Computed values

Q: What does r²SCAN+rVV10 give for amorphous Ge23Te47S30 (remark: a learned potential made the glass)?
A: The density is 4.474 g/cm³, the Young's modulus is 19.5 GPa, the mean coordination is 2.50, the mean bond length is 2.484 Å and the formation energy is -0.0852 eV/atom.

Task: estimate the r2SCAN result for amorphous 76.5ZnO–23.5Ga₂O₃ (mol%) (remark: a learned potential made the glass).
Answer: static dielectric constant 12.4

Q: What does r²SCAN with HSE06's shift give for amorphous Ti50Hf30La20 oxide (remark: a learned potential made the glass)?
A: The calculated Tauc gap is 4.22 eV and the refractive index at 633 nm is 2.216.

Q: What does r2SCAN give for amorphous 34.8Al₂O₃–51.9SiO₂–13.3Sc₂O₃ (mol%) (remark: a learned potential made the glass)?
A: The formation energy is -3.137 eV/atom.

Q: What does r²SCAN with HSE06's shift give for amorphous Pb50Bi25Te25 oxide (remark: a learned potential made the glass)?
A: The calculated Tauc gap is 3.09 eV and the refractive index at 633 nm is 2.213.

Q: What does r2SCAN give for amorphous Sb₂₉Ge₁₁Se₃₅Te₂₅ (remark: a learned potential made the glass)?
A: The static dielectric constant is 35.9.

Q: What does r²SCAN+rVV10 give for amorphous Bi70Pb15Zr6Te9 oxide (remark: a learned potential made the glass)?
A: The density is 7.958 g/cm³, the Young's modulus is 40.2 GPa, the mean coordination of the cations is 4.93, the mean bond length is 2.253 Å and the formation energy is -1.42 eV/atom.

Task: estimate the r²SCAN+rVV10 result for amorphous 57.8HfO₂–23.5TiO₂–7Ta₂O₅–11.8ZrO₂ (mol%) (remark: a learned potential made the glass).
Answer: density 7.813 g/cm³, Young's modulus 138 GPa, mean coordination of the cations 6.28, mean bond length 2.064 Å and formation energy -3.53 eV/atom